Crystal & Symmetry & Theory & Result \\
\hline
ZnSi(OH)6 & R3 & r2SCAN+rVV10, harmonic & lowest zone-center optical phonon frequency from r2SCAN (imaginary modes shown as negative) 117 cm-1; max. phonon frequency at q = 0 (r2SCAN, without NAC) 3597 cm-1; lowest r2SCAN vibrational frequency among modes that double the unit cell (negative for an imaginary mode) 70 cm-1; r2SCAN most negative phonon frequency (0 if no imaginary modes) 0 cm-1; ω_max (r2SCAN) 3616 cm-1; mean vibrational frequency from the r²SCAN functional 989 cm-1 \\
ZrNi2Al5 & I4/mmm & DFT-r2SCAN & G 95 GPa; Young's modulus (Y) 230 GPa \\
Ba2RuH6 & Fm-3m & DFT-r2SCAN & mass per unit volume 4.89 g/cm^3; cohesive energy (E_coh) 3.38 eV atom⁻¹ \\
MgCr3O4 & P-43n & DFT-HSE06 & net magnetization 0.00 μB per atom \\
ZnCo2O4 & I-4 & r2SCAN+U & maximum magnetic moment on an individual atom 2.78 μB; magnetic polarization J 0.00 T; E(lowest non-FM order) − E(FM) -209 meV per magnetic atom \\
Ti2Ni2InSb & R3m & DFT-r2SCAN & net magnetization 0.00 μB per atom \\
Li2CuTaSe4 & P-42m & DFT-HSE06 & formation enthalpy -1.00 eV atom⁻¹ \\
Ta5Ir3C & P63/mcm & DFT-r2SCAN & computed band-gap energy 0.00 eV \\
Cs3NiO2(O2)2 & P-1 & r2SCAN+U & mass per unit volume 4.03 g/cm^3; signed distance to the hull of all other phases (positive above) 16 meV atom⁻¹ \\
RbRu2O5(OH) & Cm & r2SCAN+rVV10 & volume per atom 14.9 Å³ per atom \\
Gd6C3Cl5 & C2/m & DFT-PBE & mass per unit volume 6.10 g/cm^3; cohesive energy (E_coh) 5.18 eV atom⁻¹; DOS(E_F) 0.20 per eV per atom \\
LiMo2F7 & C2/m & r2SCAN+U & computed direct gap E_g^dir 4.08 eV \\
CaY2Al3Si3 & P-62m & DFT-r2SCAN & volume per atom 20.7 Å³ per atom \\
Sc4N2S3 & Pnna & DFT-r2SCAN & net magnetization 0.00 μB per atom \\
BeMnO3 & C2/m & r2SCAN+U & computed direct gap E_g^dir 1.97 eV \\
Mn4P2S & I-4m2 & r2SCAN+rVV10 & computed band-gap energy 0.22 eV \\